DFT results

compound; case; method; remark; magnetic moment within the SiF2's atomic spheres (at 235.35 fs) [μB]; magnetic moment within the SiF2's atomic spheres (at 295.35 fs) [μB]; magnetic moment within the SiF2's atomic spheres (at 361.56 fs) [μB]
α-quartz SiO2(0001) with 9.7 F per nm²; recoil ejection of SiF2 from the surface, kick along the outward normal to the group SiF2 as a whole, which has 2 Si-O bonds to the surface and whose Si lies 1.29 Å below the highest atom, 1.44 nm² cell at 0 K, one trajectory after a recoil of 17.83 eV; r²SCAN molecular dynamics; may be off, as the trajectory didn't conserve energy well; 0.00; 0.00; 0.00